Simulation summary

monoclinic Ga2In5Mg5 [No. 12] | r2SCAN | absorption cross section per unit volume of a small sphere in water from 400 to 700 nm: 4.8 μm²/μm³ | absorption cross section per unit volume of a small sphere in water from 700 to 1350 nm: 1.3 μm²/μm³
triclinic C12H12Cl4CuN2 [No. 2] | r2SCAN+rVV10 | absolute value of the nuclear quadrupole coupling constant of copper: 39.8 MHz | maximum copper nuclear quadrupole resonance (NQR) frequency: 19.9 MHz
orthorhombic IPoSc [No. 59] | r2SCAN+rVV10 | mean Bader basin volume V_Bader of Sc: 12.1 Å3 | mean Bader basin volume V_Bader of Po: 45.0 Å3 | mean Bader basin volume V_Bader of I: 47.3 Å3
rhombohedral Cu15La2Pd2 [No. 166] | r2SCAN | mean atomic volume: 14.3 A^3/atom